{"formula": "C20H18", "sg": "#5", "xc": "r2SCAN+rVV10", "hole effective mass along b [m_e]": 1.6, "hole effective mass along [101] [m_e]": 6.3}
{"formula": "Y2SiBr2", "sg": "#164", "xc": "HSE06", "calculated electronic band gap [eV]": 0.35}